Ge$_5$Si$_2$C$_9$ (Pm), neutral C vacancy (site 8 of 9), periodic cell with 32 atoms / PBEsol / maximum atomic displacement in the host lattice 0.410 Å
intermetallic Ca$_3$Au$_2$Ga$_7$ (C2/m), neutral interstitial H, periodic cell with 36 atoms / r2SCAN / maximum atomic displacement in the host lattice 0.138 Å